| Crystal | Case | Functional | Bond distance of the new B-Si bond in the product state [Å] | Bond distance of the new C-Si bond in the product state [Å] |
|---|---|---|---|---|
| 3C-SiC(001)-2×1, otherwise covered with H | reaction B(CH3)3(g) → B(CH3)2* + CH3* (dissociative adsorption) at the two atoms of one dimer (bare Si and bare Si), surface supercell of 1.52 nm² | r²SCAN+rVV10 | 2.04 | 1.89 |